When an O vacancy holding one H (charge -1; with two electrons trapped on metals) in amorphous gallium-zinc oxide (2:1 Ga:Zn) is calculated with r2SCAN meta-GGA (remark: not checked against measurements; a learned potential made the glass; with the core hole its sign may differ; some sites may ionize in a larger cell; some sites include a lasting rearrangement of the glass), the site-to-site 1σ variation in the initial-state O 1s CLS for 26 sites, each an average over O within 4 Å of the defect, relative to the same atoms without the defect is 0.11 eV.
We ran r2SCAN meta-GGA on an O vacancy (charge +2) in a-InGaZnO (In:Ga:Zn = 2:1:3) (remark: not checked against measurements; a learned potential made the glass; with the core hole its sign may differ; some sites include a lasting rearrangement of the glass) and found that its site-to-site 1σ variation in the initial-state O 1s CLS for 30 sites, each an average over O within 4 Å of the defect, relative to the same atoms without the defect is 0.13 eV.
We ran r2SCAN meta-GGA on an O vacancy (charge +2) in a-InGaZnO (In:Ga:Zn = 10:1:1) (remark: not checked against measurements; a learned potential made the glass; with the core hole its sign may differ; some sites aren't minima in HSE06; some sites include a lasting rearrangement of the glass) and found that its site-to-site 1σ variation in the initial-state O 1s CLS for 33 sites, each an average over O within 4 Å of the defect, relative to the same atoms without the defect is 0.11 eV.